Crystal  Case  Method  Remark  Result
borosilicate glass with four B to 15 Si (modelled as Si30B8O72)  one triplet O2 molecule, at one cell's bottleneck, in a ring of 6 Si, 2 B and 8 O atoms, centred 2.21 Å from the nearest atom of the undisturbed glass, closest contact O to O 2.47 Å, at the transition state  r2SCAN+rVV10  the glass is a bond-switching model; the search can miss sites where the gas takes an electron or reacts  highest harmonic frequency of the guest (host atoms fixed) 1630 cm-1; 2nd highest harmonic vibrational wavenumber of the guest in the rigid glass 260 cm-1; 3rd highest guest harmonic frequency in the frozen-host approximation 210 cm-1; rigid-host harmonic frequency ω of guest mode 4 (in descending order of frequency) 160 cm-1; rigid-host harmonic frequency ω of guest mode 5 (in descending order of frequency) 100 cm-1
Si4O5N2 (amorphous)  one H2 molecule, at one cell's bottleneck, in a ring of 7 Si, 4 N and 3 O atoms, centred 2.22 Å from the nearest atom of the undisturbed glass, closest contact H to O 2.25 Å, at the transition state  r2SCAN+rVV10  a learned potential made the glass  highest harmonic frequency of the guest (host atoms fixed) 4400 cm-1; 2nd highest harmonic vibrational wavenumber of the guest in the rigid glass 720 cm-1; 3rd highest guest harmonic frequency in the frozen-host approximation 560 cm-1; rigid-host harmonic frequency ω of guest mode 4 (in descending order of frequency) 420 cm-1; rigid-host harmonic frequency ω of guest mode 5 (in descending order of frequency) 280 cm-1
GeSe2 (amorphous)  one Xe atom, saddle point at a single cell's diffusion bottleneck, whose center is 2.17 Å from the closest atom of the guest-free glass, closest contact d(Xe–Se) = 3.50 Å  r2SCAN+rVV10  a learned potential made the glass; the top is approximate, as no saddle converged  highest harmonic frequency of the guest (host atoms fixed) 90 cm-1; 2nd highest harmonic vibrational wavenumber of the guest in the rigid glass 60 cm-1
amorphous GeSe  one H2O molecule, at one cell's bottleneck, in a ring of 8 Ge and 6 Se atoms, centred 2.29 Å from the nearest atom of the undisturbed glass, closest contact O to Ge 2.09 Å, at the transition state  r2SCAN+rVV10  a learned potential made the glass; a lower path may be missing  rigid-host harmonic frequency ω of guest mode 7 (in descending order of frequency) 330 cm-1; rigid-host harmonic frequency ω of guest mode 8 (in descending order of frequency) 260 cm-1
GeS2 (amorphous)  one HCl molecule, guest stationary in the most stable position of one cell, its centre 2.92 Å from the nearest atom of the empty glass, nearest guest–host pair H–S at 2.12 Å  r2SCAN+rVV10  a learned potential made the glass; for the intact gas, which may also react with the glass  highest harmonic frequency of the guest (host atoms fixed) 2310 cm-1; 2nd highest harmonic vibrational wavenumber of the guest in the rigid glass 570 cm-1; 3rd highest guest harmonic frequency in the frozen-host approximation 490 cm-1; rigid-host harmonic frequency ω of guest mode 4 (in descending order of frequency) 140 cm-1; rigid-host harmonic frequency ω of guest mode 5 (in descending order of frequency) 80 cm-1; rigid-host harmonic frequency ω of guest mode 6 (in descending order of frequency) 60 cm-1
amorphous Zr2Al2O7  one triplet O2 molecule, at one cell's bottleneck, in a ring of 3 Al, 3 Zr and 6 O atoms, centred 0.66 Å from the nearest atom of the undisturbed glass, closest contact O to Zr 2.18 Å, at the transition state  r2SCAN+rVV10  a learned potential made the glass; bonds of the glass change; the search can miss sites where the gas takes an electron or reacts; for the intact gas, which may also react with the glass  highest harmonic frequency of the guest (host atoms fixed) 1270 cm-1; 2nd highest harmonic vibrational wavenumber of the guest in the rigid glass 500 cm-1; 3rd highest guest harmonic frequency in the frozen-host approximation 270 cm-1; rigid-host harmonic frequency ω of guest mode 4 (in descending order of frequency) 180 cm-1; rigid-host harmonic frequency ω of guest mode 5 (in descending order of frequency) 160 cm-1
LaAlO3 (amorphous)  one Ne atom, guest stationary in the most stable position of one cell, its centre 2.5 Å from the nearest atom of the empty glass, nearest guest–host pair Ne–O at 2.64 Å  r2SCAN+rVV10  a learned potential made the glass; a structure isn't fully relaxed; a lower site may be missing  highest harmonic frequency of the guest (host atoms fixed) 250 cm-1; 2nd highest harmonic vibrational wavenumber of the guest in the rigid glass 150 cm-1; 3rd highest guest harmonic frequency in the frozen-host approximation 130 cm-1
Ta3N5 (amorphous)  one N2 molecule, guest stationary in the most stable position of one cell, its centre 2.44 Å from the nearest atom of the empty glass, nearest guest–host pair N–Ta at 2.23 Å  r2SCAN+rVV10  a learned potential made the glass; bonds of the glass change; for the intact gas, which may also react with the glass  highest harmonic frequency of the guest (host atoms fixed) 2340 cm-1; 2nd highest harmonic vibrational wavenumber of the guest in the rigid glass 390 cm-1; 3rd highest guest harmonic frequency in the frozen-host approximation 330 cm-1; rigid-host harmonic frequency ω of guest mode 4 (in descending order of frequency) 280 cm-1; rigid-host harmonic frequency ω of guest mode 5 (in descending order of frequency) 260 cm-1; rigid-host harmonic frequency ω of guest mode 6 (in descending order of frequency) 190 cm-1